DFT results

With DFT-LDA, we obtain for Ca2AsCl in P3m1 (remark: doubtful) a hole effective mass (harmonic mean over directions) of 1.000 m_e. Calculations on TaMoN2 in P63/mmc with MACE-MPA-0 (machine-learned potential) yield a bulk modulus K of 423 GPa. With PET-OMat-S (machine-learned potential), we obtain for Cd2SSe in P-4m2 (+1.5% (001) biaxial strain) an atomic volume of 28.2 Å3/atom. Calculations on an atomically thin sheet of indium(III) bromide with BLYP yield an electron affinity of 4.49 eV.